Computed values

According to PET-OMat-S (machine-learned potential), gamma'-MoC [P63/mmc] (at 12 GPa) (remark: without LO-TO splitting) has a highest Γ-point phonon frequency of 743 cm⁻¹.
According to PET-OMat-S (machine-learned potential), CaNi4O8 [#166] (remark: without LO-TO splitting) has a highest Γ-point phonon frequency of 618 cm⁻¹.
According to MACE-MPA-0 (machine-learned potential), TiOs2Ge [#225] (remark: without LO-TO splitting) has a highest Γ-point phonon frequency of 258 cm⁻¹.
According to PBEsol, CoPtF6 [#148] (remark: without LO-TO splitting) has a highest Γ-point phonon frequency of 545 cm⁻¹.